an unsupported 5-cation-layer Hf0.5Zr0.5O2 (111) slab cleaved from the monoclinic P21/c phase (1 additional O incorporated as peroxide at each surface, cell area 49 Å², Hf and Zr on alternating atomic planes) was studied in r2SCAN+rVV10 (remark: not checked against measurements; the k-mesh can miss a band edge), where its EA (bulk band edge, higher-vacuum-level surface) equals 3.29 eV and its electron affinity χ of the lower-E_vac face, referenced to the bulk conduction band minimum equals 3.21 eV.